{"compound": "Zn2Ga4Al intermetallic", "space_group": "No. 166", "method": "r²SCAN", "3d-projected local density of states at the Fermi level per eV per zinc atom": 0.008, "4s-projected local density of states at the Fermi level per eV per gallium atom": 0.11, "4p-projected local density of states at the Fermi level per eV per gallium atom": 0.31, "3p-projected local density of states at the Fermi level per eV per aluminum atom": 0.22}
{"compound": "NiZr2N2", "space_group": "I4/mmm", "method": "r²SCAN", "3d-projected local density of states at the Fermi level per eV per nickel atom": 0.63, "4d-projected local density of states at the Fermi level per eV per zirconium atom": 0.56, "2p-projected local density of states at the Fermi level per eV per nitrogen atom": 0.057}
{"compound": "barium copper ruthenium oxide (Ba3Cu2RuO9)", "space_group": "No. 12", "method": "r2SCAN+U", "5d-projected local density of states at the Fermi level per eV per barium atom": 0.081, "3d-projected local density of states at the Fermi level per eV per copper atom": 0.041, "4d-projected local density of states at the Fermi level per eV per ruthenium atom": 2.11, "2p-projected local density of states at the Fermi level per eV per oxygen atom": 0.35}
{"compound": "Ag2Po", "space_group": "No. 14", "method": "r²SCAN", "4d-projected local density of states at the Fermi level per eV per silver atom": 0.014, "6p-projected local density of states at the Fermi level per eV per polonium atom": 0.13}
{"compound": "Mg5Pd2AuIn2 intermetallic", "space_group": "No. 127", "method": "r²SCAN", "4d-projected local density of states at the Fermi level per eV per palladium atom": 0.11, "5d-projected local density of states at the Fermi level per eV per gold atom": 0.044, "5s-projected local density of states at the Fermi level per eV per indium atom": 0.12, "5p-projected local density of states at the Fermi level per eV per indium atom": 0.52}
{"compound": "PdNiLaSbAs", "space_group": "No. 129", "method": "r²SCAN", "5d-projected local density of states at the Fermi level per eV per lanthanum atom": 0.34, "4f-projected local density of states at the Fermi level per eV per lanthanum atom": 0.086, "3d-projected local density of states at the Fermi level per eV per nickel atom": 0.42, "4d-projected local density of states at the Fermi level per eV per palladium atom": 0.33, "5s-projected local density of states at the Fermi level per eV per antimony atom": 0.034, "5p-projected local density of states at the Fermi level per eV per antimony atom": 0.21}
{"compound": "Ru2MoGa intermetallic", "space_group": "No. 123", "method": "r²SCAN", "4d-projected local density of states at the Fermi level per eV per ruthenium atom": 0.52, "4d-projected local density of states at the Fermi level per eV per molybdenum atom": 1.05, "4s-projected local density of states at the Fermi level per eV per gallium atom": 0.017, "4p-projected local density of states at the Fermi level per eV per gallium atom": 0.060}
{"compound": "Mo3AlB4", "space_group": "Pmmm", "method": "r²SCAN", "4d-projected local density of states at the Fermi level per eV per molybdenum atom": 0.72, "3p-projected local density of states at the Fermi level per eV per aluminum atom": 0.089, "2p-projected local density of states at the Fermi level per eV per boron atom": 0.068}
{"compound": "Ni2Cu3Au2 intermetallic", "space_group": "No. 12", "method": "r²SCAN", "3d-projected local density of states at the Fermi level per eV per nickel atom": 0.82, "3d-projected local density of states at the Fermi level per eV per copper atom": 0.10, "5d-projected local density of states at the Fermi level per eV per gold atom": 0.097}
{"compound": "lanthanum chromium nitride (LaCr4N4)", "space_group": "No. 87", "method": "r²SCAN", "5d-projected local density of states at the Fermi level per eV per lanthanum atom": 0.051, "4f-projected local density of states at the Fermi level per eV per lanthanum atom": 0.029, "3d-projected local density of states at the Fermi level per eV per chromium atom": 0.30, "2p-projected local density of states at the Fermi level per eV per nitrogen atom": 0.058}
{"compound": "chromium vanadium oxide (Cr2VO6)", "space_group": "No. 60", "method": "r2SCAN+U", "3d-projected local density of states at the Fermi level per eV per chromium atom": 0.14, "3d-projected local density of states at the Fermi level per eV per vanadium atom": 0.028, "2p-projected local density of states at the Fermi level per eV per oxygen atom": 0.059}
{"compound": "MgTiAuIn intermetallic", "space_group": "No. 99", "method": "r²SCAN", "3d-projected local density of states at the Fermi level per eV per titanium atom": 0.82, "5d-projected local density of states at the Fermi level per eV per gold atom": 0.065, "5s-projected local density of states at the Fermi level per eV per indium atom": 0.079, "5p-projected local density of states at the Fermi level per eV per indium atom": 0.24}
{"compound": "platinum gallium germanide (Pt8Ga2Ge)", "space_group": "No. 12", "method": "r²SCAN", "5d-projected local density of states at the Fermi level per eV per platinum atom": 0.43, "4s-projected local density of states at the Fermi level per eV per gallium atom": 0.052, "4p-projected local density of states at the Fermi level per eV per gallium atom": 0.19, "4s-projected local density of states at the Fermi level per eV per germanium atom": 0.071, "4p-projected local density of states at the Fermi level per eV per germanium atom": 0.14}
{"compound": "Bi3SnSe6", "space_group": "P21/m", "method": "r2SCAN+rVV10", "6s-projected local density of states at the Fermi level per eV per bismuth atom": 0.028, "6p-projected local density of states at the Fermi level per eV per bismuth atom": 0.066, "5s-projected local density of states at the Fermi level per eV per tin atom": 0.54, "5p-projected local density of states at the Fermi level per eV per tin atom": 0.26, "4p-projected local density of states at the Fermi level per eV per selenium atom": 0.30}
{"compound": "Sr2Pt3", "space_group": "Immm", "method": "r²SCAN", "4d-projected local density of states at the Fermi level per eV per strontium atom": 0.17, "5d-projected local density of states at the Fermi level per eV per platinum atom": 0.28}
{"compound": "NdRuSi", "space_group": "P4/nmm", "method": "r²SCAN", "5d-projected local density of states at the Fermi level per eV per neodymium atom": 1.04, "4d-projected local density of states at the Fermi level per eV per ruthenium atom": 0.53, "3p-projected local density of states at the Fermi level per eV per silicon atom": 0.29}